DFT results

With DFT-PBEsol, we obtain for N substituting for O (site 3 of 6) in ZnIn2VO6 in P1 (1 in 18) a calculated energy separation between the highest filled and lowest empty states of 0.000 eV.

With DFT-HSE06, we obtain for neutral hydrogen at an interstitial site (H_i) in K2NaIrCl6 in I4/m (30-atom cell) a calculated energy separation between the highest filled and lowest empty states of 1.946 eV, a cell spin magnetic moment of 1 Bohr magnetons and a maximum spin magnetic moment on a single atom of 0.626 Bohr magnetons.